Simulation summary

Compound	Space group	Case	Method	Remark	Binding energy (positive if they attract) (Ca_Hf(0) + Y_Hf(0) → Ca_Hf–Y_Hf(0)) [eV]
monoclinic HfO2	P21/c	(Y_Hf + Ca_Hf) complex	HSE	the host may rearrange around Ca_Hf–Y_Hf(0); the host may rearrange around Ca_Hf(0)	0.80